First-principles data

| Compound | Symmetry | Case | Theory | Remark | Result |
|---|---|---|---|---|---|
| Ag2Cu4Pt | Imm2, #44 | +2.4% uniaxial strain along [100] | PBEsol | - | density of states within about 0.2 eV of the Fermi level 0.311 states/eV per atom; energy relative to the unstrained cell 2.452 meV/atom; uniaxial stress, positive in tension 2.305 GPa |
| PdSn5Sb4 | I4/mmm, #139 | - | r2SCAN | - | density of states within about 0.2 eV of the Fermi level 0.512 states/eV per atom |
| ZrCd2Sb | I-4m2, #119 | - | MS-PBEl | - | density of states within about 0.2 eV of the Fermi level 0.477 states/eV per atom; mean Fermi velocity 4.583 10⁵ m/s |
| VRh7 | P-6m2, #187 | - | HSE06 | - | density of states within about 0.2 eV of the Fermi level 0.668 states/eV per atom |
| CaCo5 | P6/mmm | - | PBEsol+SOC | - | density of states within about 0.2 eV of the Fermi level 1.599 states/eV per atom; largest spin moment on one atom 1.702 μB; largest orbital moment on one atom, in size 0.124 μB |
| HfFeRhIn | F-43m, #216 | on the lattice of HfFeRhAl | PBEsol | - | density of states within about 0.2 eV of the Fermi level 0.170 states/eV per atom; mean Fermi velocity 3.195 10⁵ m/s; shear modulus (Hill average) 125.2 GPa; Young's modulus (Hill average) 327.6 GPa; elastic constant C11 420.0 GPa; elastic constant C12 216.1 GPa |
| Ta5VCr2 | I4/mmm, #139 | - | r2SCAN+rVV10+SOC | - | density of states within about 0.2 eV of the Fermi level 1.284 states/eV per atom |
| Y4SeO2 | R-3m, #166 | - | v2-sregTM | - | density of states within about 0.2 eV of the Fermi level 0.478 states/eV per atom |
| V3Al | P4/mmm, #123 | - | LDA | - | density of states within about 0.2 eV of the Fermi level 0.708 states/eV per atom; mean Fermi velocity 2.904 10⁵ m/s |
| HfTiRuNi | P4mm, #99 | - | r2SCAN | - | density of states within about 0.2 eV of the Fermi level 0.772 states/eV per atom; mean Fermi velocity 3.522 10⁵ m/s |
| RuCoNiCu2Al5 | Amm2, #38 | -3.6% uniaxial strain along [001], other dimensions held | HSE06 | - | density of states within about 0.2 eV of the Fermi level 0.192 states/eV per atom; spin polarisation near the Fermi level 11.08 %; largest spin moment on one atom 1.294 μB |
| Sc2Ni6B | Fm-3m, #225 | +0.8% uniaxial strain along [110] | LDA | - | density of states within about 0.2 eV of the Fermi level 0.672 states/eV per atom |
| CaFeAgSi2 | I-4m2 | - | r2SCAN | not the ground state | density of states within about 0.2 eV of the Fermi level 0.554 states/eV per atom; spin polarisation near the Fermi level -51.74 %; largest spin moment on one atom 2.815 μB |
| Ta5Ti3 | Im-3m, #229 | - | optB86b-vdW | - | density of states within about 0.2 eV of the Fermi level 1.776 states/eV per atom |
| Mn2Fe3Pd3 | R-3m, #166 | - | r2SCAN | not the ground state | density of states within about 0.2 eV of the Fermi level 0.524 states/eV per atom; spin polarisation near the Fermi level -47.06 %; largest spin moment on one atom 3.813 μB |
| corundum-type Ti2O3 | - | - | PBEsol | - | density of states within about 0.2 eV of the Fermi level 0.558 states/eV per atom |
| MnFeHfGa2 | I-4m2, #119 | - | LDA | - | density of states within about 0.2 eV of the Fermi level 0.596 states/eV per atom; spin polarisation near the Fermi level 12.55 %; largest spin moment on one atom 2.247 μB; magnetocrystalline anisotropy (positive for an easy axis) 0.345 meV/atom; magnetocrystalline anisotropy per volume (positive for an easy axis) 3.898 MJ/m³; orbital moment of the most magnetic element 0.013 μB |
| PbGeAs2 | P-4m2, #115 | - | WC | - | density of states within about 0.2 eV of the Fermi level 0.501 states/eV per atom; mean Fermi velocity 5.235 10⁵ m/s |
| Y6FeBi2 | P-62m | - | HSE06 | - | density of states within about 0.2 eV of the Fermi level 0.563 states/eV per atom; spin polarisation near the Fermi level 57.92 %; largest spin moment on one atom 2.908 μB |
| Nb3CrN4 | R-3m | on the lattice of Hf3CrN4 | PBEsol | doubtful | density of states within about 0.2 eV of the Fermi level 0.522 states/eV per atom; largest spin moment on one atom 2.326 μB |
| ZrRuMnAl | F-43m, #216 | +0.8% uniaxial strain along [001] | PBEsol | - | density of states within about 0.2 eV of the Fermi level 1.099 states/eV per atom; mean Fermi velocity 1.667 10⁵ m/s; spin polarisation near the Fermi level -90.56 %; largest spin moment on one atom 1.967 μB; magnetocrystalline anisotropy (positive for an easy axis) 0.019 meV/atom; magnetocrystalline anisotropy per volume (positive for an easy axis) 0.208 MJ/m³ |
| AuCuFe2O4 | P-6m2, #187 | +2.4% biaxial strain in the (0001) plane | SCAN+rVV10 | - | density of states within about 0.2 eV of the Fermi level 0.391 states/eV per atom; spin polarisation near the Fermi level -70.85 %; largest spin moment on one atom 4.113 μB; energy relative to the unstrained cell 7.886 meV/atom; mean in-plane stress, positive in tension 5.060 GPa |
| HfZnBi | I4/mmm, #139 | +3% shear strain between [110] and [001] | vdW-DF | - | density of states within about 0.2 eV of the Fermi level 0.455 states/eV per atom |
| YNiAl4Sn2 | R-3m, #166 | on the lattice of YNiAl4Ge2 | HSE06 | - | density of states within about 0.2 eV of the Fermi level 0.169 states/eV per atom |